Simulation summary

r2SCAN with HSE06 band edges run on monoclinic ordered Sr0.75Ca0.25HfO3 in Pm, Ca_Sr center, Wyckoff position 1a at (0.48, 0, 0.51), chemical potentials most favourable to the defect (remark: further charges may be stable) finished: formation energy with Fermi level at valence band top (charge 0) = 0.15 eV
r2SCAN with HSE06 band edges run on Zn2SnSiN4 in Pmn21, Zn vacancy, in equilibrium with the phases into which the crystal would decompose finished: formation energy with Fermi level at valence band top (charge +1) = 5.24 eV, formation energy with Fermi level at valence band top (charge -1) = 6.22 eV, formation energy with Fermi level at valence band top (charge -2) = 7.50 eV
r2SCAN+rVV10 with HSE06 band edges run on rhombohedral CdInPSe in R3m, Dy_Cd center, at the chemical potential limit most favorable to the defect finished: formation energy with Fermi level at valence band top (charge +1) = 0.21 eV, formation energy with Fermi level at valence band top (charge 0) = 1.56 eV
r2SCAN+rVV10 with HSE06 band edges run on α-SnSe in Pnma, O on Se's site, in the growth that favours it most finished: formation energy with Fermi level at valence band top (charge 0) = 0.80 eV, formation energy with Fermi level at valence band top (charge -2) = 3.39 eV